DFT results

Calculations on SnS2 (Fd-3m) with PBE+D3 (remark: doubtful: it includes the strain energy of another functional's geometry) yield a formation energy of -0.48 eV per atom. Experiment gives SnS2 (P-3m1) a formation enthalpy of -40 kcal/mol (298 K).

With PBE, we obtain for delta1-MoN (11-20) (7.1 Å thick) a theoretical band gap of 0.00 eV. Measurements on bulk MoN (hexagonal, ordered, P63mc) find a band gap of 0 eV (a metal, no gap).